First-principles data

A surface O atom (bonded to 3 Zr, and to Hf of the adsorbate; 1.1 Å below the adsorbate-free surface's top heavy atom; one of 2 alike) beside the adsorbed product of the step O-H* + O-Hf(NMe2)3* → (O)2Hf(NMe2)2* + HNMe2 (earlier: Hf(NMe2)4 binds at O-H and loses NMe2 as HNMe2) on hydroxylated monoclinic ZrO2 (-111) facet with 4.5 μ-OH groups per nm² (coverage 0.75 × 10¹⁴ cm⁻²) was studied in r²SCAN+rVV10 (remark: the product may have lower forms), where its shortest bond length O-Zr equals 2.13 Å, its longest bond length O-Zr equals 2.34 Å and its bond length O-Hf (to the adsorbate) equals 2.47 Å.